{"formula": "the gas-phase insertion SiCl(CH3)3 + SiHCl → CH3SiHClSiCl(CH3)CH3", "xc": "ωB97X-D3(BJ)", "Si-C distance (broken bond, in the product) [Å]": 3.49, "Si-C Mayer bond order (broken bond, in the product)": 0.00, "Si-Si distance (new bond in the product) [Å]": 2.32, "Si-Si Mayer bond order (new bond in the product)": 0.91, "Si-C distance (new bond in the product) [Å]": 1.86, "Si-C Mayer bond order (new bond in the product)": 1.14}
{"formula": "second transition state in water-phase cleavage of the Si-C bond of the low-k organosilicate model Si(OH)₃-CH₃ by HF", "case": "2 further explicit waters, etchant at 1 mol/L, associative path; at this point: Si-C breaks and H transfer", "xc": "B3LYP-D4/C-PCM", "Si-C distance (bond to the leaving group) [Å]": 2.130, "magnitude of the imaginary frequency [cm-1]": 1325}